Simulation summary

* TeSeO4 [Ima2, no. 46]: MS2 harmonic average of the effective mass of holes over crystal directions 1.736 mₑ
* CuC4N2H4Cl2, nanosheet: hybrid DFT (HSE06) E_vac − E_CBM 3.80 eV